{"formula": "(100) surface of HfF4", "case": "reaction Hf(OH)* + F* + H2O(g) → Hf(OH)2* + HF(g) at a top Hf atom (originally bonded to 6 F), 1.52 nm² supercell", "xc": "HSE06-D3(BJ)//r²SCAN+rVV10", "remark": "not checked against measurements", "reaction energy of the ligand uptake step [eV]": 0.25}
{"formula": "fluorinated monoclinic HfO2(-111) surface at a F coverage of 18.3 nm⁻²", "case": "reaction Hf(OiPr)2* + F* + iPrOH(g) → Hf(OiPr)3* + HF(g) at a top Hf atom (originally bonded to 6 F; already out on the surface, 6.3 Å from its lattice site), rebuilt surface structure, A_cell = 1.31 nm²", "xc": "r²SCAN+rVV10", "remark": "not checked against measurements; includes a rearrangement of the surface; the surface has many rebuilt forms, and lower ones may exist; the surface is metastable, as it has a lower form", "reaction energy of the ligand uptake step [eV]": 0.10}